trigonal Ce$_2$N$_2$Se(11$\bar{2}$0) slab [P$\bar{3}$m1], film thickness 5.8 Å by hybrid DFT (HSE06) -> specific surface energy 1.01 J/m^2
tetragonal Mg$_5$Zr$_4$(101) slab [I4/mmm], film thickness 7.6 Å by DFT (r2SCAN) -> electronic density of states near the Fermi level (within about 0.2 eV) 1.000 states/eV per atom
MnRuNiGa [F-43m] by DFT (PBEsol) -> electronic density of states near the Fermi level (within about 0.4 eV) 0.703 states/eV per atom, spin polarization near the Fermi level 52.09 %, largest single-site spin moment (m$_{max}$) 3.121 μ_B, MCA energy (positive for easy-axis anisotropy) 0.000 meV per atom, magnetocrystalline anisotropy energy density (positive for an easy axis) 0.000 MJ/m³, orbital part of the moment on the most strongly magnetic element 0.031 μ_B
rhombohedral Ca$_2$HgI$_4$ [R$\bar{3}$m], neutral missing Ca atom, 28 atoms per supercell by DSH -> calculated energy gap between occupied and unoccupied states 2.569 eV